DFT results

Q: What does LDA give for AlInO2 in I4mm?
A: The highest zone-center phonon frequency of the computed cell is 706.5 1/cm and the mixing energy relative to InO and AlO in the I4/mmm structure is -41.70 meV/atom.

Task: estimate the HSE result for Nb3CO2 in Amm2.
Answer: calculated electronic band gap 0.00 eV